Simulation summary

Calculations on stannic selenide (SnSe2) (I-42d, No. 122) with DFT-PBEsol yield a lattice constant a of 5.786 Å, a lattice constant c of 10.80 Å, a density of 5.081 g/cm³, a mean distance to the nearest neighbour of 2.553 Å and a shortest distance between two atoms of 2.553 Å. Experimentally, SnSe2 (trigonal, P-3m1) has a density of 6.01 g/cm³.
Calculations on the hexagonal niobium disilicide (0001) surface (8.8 Å thick) with PW91 (remark: doubtful: it includes the strain energy of another functional's geometry) yield a surface energy of 2.15 J/m².
Calculations on the Ti2RuCu (110) surface (P4/mmm, No. 123) (4.3 Å thick) with DFT-r2SCAN yield a work function of 4.23 eV.
With DFT-PBEsol, we obtain for the (110) surface of ScTaFe (Fmmm) (4.5 Å film) (remark: doubtful) a surface energy of 2.21 J/m².